Simulation summary

formula; system; theory; remark; result
N occupying the oxygen site in a-InGaZnO4 cooled from the melt at 3 K/ps; O site coordinated by one Ga (1.85 Å), two Zn (1.97, 2.14 Å) and one In (2.21 Å) in the pristine host; DD-PBE0; "a learned potential made the glass; not checked against measurements, and a related check on crystals missed; one site in one model"; "ΔE for filling V_O with ½N2 (q = 0 → -1, EF = E_CBM, negative if favorable) -0.57 eV; ΔE for filling V_O with ½N2 (q = +2 → -1, EF = E_CBM, negative if favorable) -1.48 eV"
hydroxylated monoclinic HfO2(-111), with 2.3 terminal OH and 2.3 bridging OH per nm²; "Zr atom (in C6H18N3Zr; bonded to 3 N, and to 2 O of the surface) of the adsorbed product of the step O-H* + Zr(NMe2)4 → O-Zr(NMe2)3* + HNMe2, coverage 0.76 per nm²"; r²SCAN ΔSCF on r²SCAN+rVV10 geometries; "not checked against measurements; the product may have lower forms; less sure for a transition metal in a compound"; "core-level Zr 3d5/2 binding-energy shift (relative to Zr bonded to 4 N in gaseous Zr(NMe2)4) 0.53 eV; initial-state part of the Zr 3d5/2 shift (relative to Zr bonded to 4 N in gaseous Zr(NMe2)4) 1.39 eV; final-state (screening) part of the Zr 3d5/2 shift (relative to Zr bonded to 4 N in gaseous Zr(NMe2)4) -0.86 eV"
free pair of neutral ruthenium and bismuth atoms; lowest state found, E(AB) − E(A) − E(B); scalar-relativistic MP2; "not checked against measurements; lacks spin-orbit coupling, which matters here"; potential energy of interaction with the atoms 2.4 Å apart -1.457 eV
SiOCH model surface of methylated a-SiO2 (2.8 Si-CH3/nm², 1.4 OH/nm²); reaction O-H* + MoOCl4 → O-MoCl4(OH)*, supercell area 1.45 nm², p_gas = 10 Pa; transition-state theory on r²SCAN+rVV10; "this method missed its lab check on sticking probabilities; one patch of a glass that a learned potential made; the slab may have a lower form; with estimated vibrations"; "log10 of the forward prefactor in s⁻¹ at 250 °C, with the adsorbed state as the initial state 12.6; log k (base 10, k in s⁻¹) for the surface reaction from the adsorbed state at 250 °C 0.3"
gaseous Sn(allyl)Me3; -; PBE0-D3(BJ); -; "permanent dipole moment 0.91 D; HOMO level -6.47 eV; calculated ε_LUMO − ε_HOMO 6.10 eV; zero point energy 466.4 kJ mol⁻¹; absolute entropy at 298 K (standard state) 470 J/(mol K); strongest infrared absorption peak, harmonic wavenumber 778 1/cm"
a-Al2O3 slab with 7.2 surface OH per nm²; acetone adsorbed, A = 1.11 nm² per cell; optB88-vdW//r²SCAN+rVV10; "not checked against measurements; includes a surface proton's move; one patch of a glass that a learned potential made; the slab has a lower form"; non-dissociative adsorption energy (negative if bound) -1.15 eV
perovskite modification of LaAlO3; (111) film at 0% biaxial strain, space group Imma, pseudocubic axes a ≤ b ≤ c; LDA; the same calculation in PBEsol on the r2SCAN+rVV10 structure missed its lab check; "optical relative permittivity parallel to a 4.72; ion-clamped dielectric constant along b 4.77; optical dielectric constant along the c axis 4.78"
adsorbate-free β-Si3N4(0001); "surface Si atom (bonded to 3 N, and to C of the adsorbate; 0.2 Å below the adsorbate-free surface's top heavy atom) beside intact adsorbed AlMe2Cl, surface coverage 0.67 nm⁻²"; HSE06 ΔSCF on r²SCAN+rVV10 geometries; "its lab check passed, but had no case like this; the surface is metastable, as it has a lower form; at best metastable, as a reacted form is lower"; "Si 2p3/2 binding energy (referenced to the vacuum level of the adsorbate-free surface, calibrated to one measured line) 106.49 eV; Si 2p3/2 binding energy shift relative to the substrate peak -0.32 eV"
reaction CCl2Br2(g) → CCl2Br(g) + Br(g); -; r²SCAN-D4//ωB97X-D3(BJ); not checked against measurements; 0 K bond dissociation energy 2.08 eV
gas-phase reaction Hf(MeCp)2Me(OMe) + HF → Hf(MeCp)2F(OMe) + CH4; -; CCSD(T)//PBE0-D3(BJ); -; ΔH_rxn at 298 K -207.3 kJ mol⁻¹
Si(100)-(2×1), with one H on each dimer atom; "C atom (in C4F5; bonded to 2 C and F) of reacted hexafluorobutadiene (split into C4F5 (on Si) and F (on Si)), coverage 0.85 per nm²"; r²SCAN+rVV10; other products may be lower; "shortest C–C bond length 1.33 Å; largest bonded C–C distance 1.45 Å; bonded C–F distance 1.36 Å; vertical position with respect to the top non-H surface atom prior to adsorption 2.6 Å"
Si0.5Ge0.5(100)-(2×1), with one H on each dimer atom; "O atom (in O3Ru; bonded to Ru, and to Si of the surface) of reacted RuO4 (split into O3Ru (on Ge and Si) and O (on Si)), coverage 0.82 per nm²"; HSE06 ΔSCF on r²SCAN+rVV10 geometries; "not checked against measurements; one random arrangement of the alloy; other products may be lower"; chemical shift ΔEb of the oxygen 1s binding energy relative to oxygen bonded to ruthenium in RuO4 vapour -4.23 eV
gaseous SbOBr3; name: tribromooxoantimony; ωB97M-V without VV10//ωB97X-D3(BJ); -; total dipole moment 3.12 D
the reaction MoN(CO)* → Mo(CO)* + N* on Mo(110); -; harmonic transition-state theory on optB88-vdW//rev-vdW-DF2; the same calculation in rev-vdW-DF2 missed its lab check on barriers; "log10(k1/s⁻¹), forward step, T = 200 °C 6.3; log10(k1/s⁻¹), forward step, T = 300 °C 7.4; log10(k1/s⁻¹), forward step, T = 400 °C 8.2; base-10 logarithm of the per-site reverse rate constant in s⁻¹ at 300 °C and unit coverages 11.0"
bare (101) surface of anatase TiO2; "O atom (in MoO2; bonded to Mo) of the adsorbed product of the step MoO2Cl* → MoO2* + Cl* (earlier: MoO2Cl2 dissociates at its bond to Cl), surface coverage 0.86 nm⁻²"; r²SCAN+rVV10; the product may have lower forms; "bonded O–Mo distance 1.67 Å; vertical position with respect to the top non-H surface atom prior to adsorption 2.9 Å"
cyclo[CCCH2CH2CCHCH2CH]_ads → cyclo[CCCH2CH2CCCH2CH]_ads + H_ads at the ruthenium (0001) surface; -; optB88-vdW//rev-vdW-DF2; not checked against measurements; ΔrE for separately adsorbed species -0.32 eV
amorphous indium gallium oxide with an atomic In:Ga ratio of 2:1; "In atom (bonded to 6 O; 3.59 Å from the defect) at an O vacancy (charge 0; the missing O was bonded to 4 In; nearest metals In at 1.9 Å, In at 2.1 Å, In at 2.2 Å, In at 2.6 Å and In at 3.6 Å)"; HSE06 on r²SCAN geometries; "such values missed their lab check, which had only other elements; a learned potential made the glass; it may ionize in a larger cell"; ¹¹⁵In NQCC (C_Q) -137 MHz
free pair of neutral neon and gallium atoms; lowest state identified, spin-unrestricted SCF; scalar-relativistic Hartree-Fock; unlike r2SCAN's; "twice the total spin projection (2S_z) at 0.15 Å 3; twice the total spin projection (2S_z) at 0.2 Å 3; twice the total spin projection (2S_z) at 0.8 Å 3"
clean W(110); "reaction Hf(NMe2)4 → Hf(NMe2)3* + NMe2* (Hf(NMe2)4 = tetrakis(dimethylamido)hafnium) at a full inhibitor layer of 1-hexyne (bound by BuCCH → C6H9* + ½ H2; 5.4 per nm²), less one molecule per cell,, supercell area 1.48 nm², p_gas = 10 Pa"; transition-state theory on r²SCAN+rVV10; "not checked against measurements; from a constrained structure, not a true saddle; with estimated vibrations"; "log10 of the forward prefactor in s⁻¹ at 250 °C, with the adsorbed state as the initial state 8.2; log k (base 10, k in s⁻¹) for the surface reaction from the adsorbed state at 250 °C -33.3"
an adlayer of atomic P on Pt(111); 1.29 nm² cell; rev-vdW-DF2; "the surface itself rearranges; may be far too high, as forms that rebuild the surface were set aside"; average formation energy per adsorbate with respect to PH3 and H2 gases, 14.8 adsorbates/nm² -0.88 eV
the gas-phase reaction MoH2Cp2 + SiH3NHSiH3 → MoH(N(SiH3)2)Cp2 + H2; "second reactant: a molecular model of an imide bridge; surface modeled: silicon nitride"; PBE0-D3(BJ)//ωB97X-D3(BJ); not checked against measurements; ΔrH(298 K) 10.4 kJ mol⁻¹
H/Ge(110) (H-capped everywhere but the reacting site); band of the Ge-H stretch of GeH bonded to three Ge (2 modes per cell) at the reacting site after the step AsH3(g) → AsH2* + H* (at two bonded surface atoms (bare Ge and bare Ge)), in-plane cell area of 1.4 nm²; r²SCAN+rVV10; "not checked against measurements; this method's intensities are noisy on Si and Ge, and weak ones by twofold or more; the product may have lower forms"; infrared intensity per cell for polarization perpendicular to the surface 25 km/mol
surface step Si3H8* + F* ⟶ SiH3SiH2SiH2* + HF* on NbSi2(10-12) terminated by Si; -; r²SCAN+rVV10//rev-vdW-DF2; not checked against measurements; ΔrE for separately adsorbed species 0.82 eV
B1 MgO; oxygen divacancy, charge +1, spin 1/2, about D2h symmetry, nucleus: O with 6 Mg at 2.05 to 2.12 Å, 2.09 Å from the atom with the most spin, mean of 4 alike; DD-PBE0 on HSE06 geometries; -; "a_iso(¹⁷O) -6.46 MHz; anisotropic ¹⁷O hyperfine coupling constant b (A∥ = a + 2b) -1.67 MHz; CQ(¹⁷O) -0.37 MHz; N↑ − N↓ in the atom's Voronoi cell 0.010 electrons"